Computed values

Q: What does DFT (r2SCAN) give for the Ag(Cu) defect in CdCu2GeTe4 [I-42m, no. 121] (1-in-8 replacement)?
A: The unit cell dimension a is 6.217 angstrom, the unit-cell parameter c is 12.04 angstrom, the doped-site bond distance d_avg, averaged over the 4 nearest neighbours is 2.738 angstrom and the relative variation of the volume per atom is 1.426 %.

Q: What does DFT (r2SCAN) give for vanadium incorporated on the platinum sublattice (next to 3 Se and 3 Te) in a sheet of Pt3Se4Te2 (1-in-9 replacement)?
A: The unit cell dimension a is 3.782 angstrom, the cell length b is 19.60 angstrom, the thickness t measured between outermost atomic centres is 2.928 angstrom, the doped-site bond distance d_avg, averaged over the 6 nearest neighbours is 2.647 angstrom and the areal strain based on area per atom is -1.173 %.